Q: What does r²SCAN give for an O atom (bonded to 1 In, 1 Ga and 1 Zn; 2.89 Å from the defect) at interstitial H (charge -1; as H on metal; nearest metals Ga at 1.6 Å, Ga at 1.8 Å, Ga at 2.6 Å, Zn at 2.7 Å and Zn at 3.4 Å) in low-density a-InGaZnO4 (ρ = 5.24 g/cm³) (remark: such values missed their lab check; a learned potential made the glass; usually not the lowest form at this charge)?
A: The C_Q (e²qQ/h) of ¹⁷O is 5.37 MHz and the asymmetry ηQ of the quadrupole coupling tensor is 0.26.